Formula, Symmetry, System, Theory, Remark, Result
HfSiC2, P6_3mc, -1.5% isotropic strain within the (0001) plane, PET-OMAD-S (machine-learned potential), -, volume 13 Å³/atom
Sc2InAlN4, C2/m, +2.4% uniaxial strain along [100], PBE, -, computed minimum direct band gap 1.703 eV
CeLaZn4, Imm2, "+1.5% (001) biaxial strain, out-of-plane dimension fixed", PBEsol, doubtful, N(E) within ~0.2 eV of EF 1.641 states/eV per atom; spin polarization near the Fermi level 38.34 %
KScNb2O6, Amm2, -, PBEsol, -, theoretical density 4.741 g/cm³; mean NN distance 2.068 Å; a-axis length 7.930 Å; lattice parameter b 5.512 Å; unit cell dimension c 5.864 Å; Nb-site bond length averaged over the 6 nearest neighbours 2.009 Å